Calculated properties

PBEsol gives NbRuPd (space group P63/mmc) a density of 11.00 g/cm³, a mean distance to the nearest neighbour of 2.595 Å, a lattice constant a of 4.394 Å, a lattice constant c of 5.423 Å and a mean distance from the Pd site to its 11 nearest neighbours of 2.754 Å.
HSE06 gives elpasolite Cs₂KGaF₆ a density of 4.357 g/cm³, a mean distance to the nearest neighbour of 2.248 Å, a lattice constant a of 9.065 Å and a mean distance from the Cs site to its 12 nearest neighbours of 3.224 Å.
r2SCAN gives CdCu (space group P-6m2) a density of 9.048 g/cm³, a lattice constant a of 2.918 Å and a lattice constant c of 4.379 Å.
PBEsol predicts that Fe₂Rh (space group Fd-3m) has a density of 10.13 g/cm³, a mean distance to the nearest neighbour of 2.450 Å, a lattice constant a of 6.554 Å and a mean distance from the Fe site to its 6 nearest neighbours of 2.317 Å.
r2SCAN predicts that Ba₂Rh₂Si (space group R-3m) has a density of 5.580 g/cm³, a mean distance to the nearest neighbour of 2.768 Å, a lattice constant a of 4.185 Å, a lattice constant c of 29.93 Å and a mean distance from the Si site to its 6 nearest neighbours of 2.491 Å.
r2SCAN gives ZnGa2Se2Te2 (space group P1) a density of 5.333 g/cm³, a mean distance to the nearest neighbour of 2.497 Å, a lattice constant a of 5.761 Å, a lattice constant b of 5.834 Å, a lattice constant c of 6.967 Å and a mean distance from Se to its 3 nearest neighbours of 2.454 Å.
r2SCAN predicts that InGa₂Sb₂As (space group Imm2) has a density of 5.534 g/cm³, a mean distance to the nearest neighbour of 2.558 Å, a lattice constant a of 4.333 Å, a lattice constant b of 12.93 Å, a lattice constant c of 6.135 Å and a mean distance from the Sb site to its 4 nearest neighbours of 2.699 Å.
PBEsol predicts that Sn₃MgSSe₃ (space group R3m) has a density of 5.539 g/cm³, a mean distance to the nearest neighbour of 2.856 Å, a lattice constant a of 4.086 Å, a lattice constant c of 40.39 Å and a mean distance from the Mg site to its 6 nearest neighbours of 2.748 Å.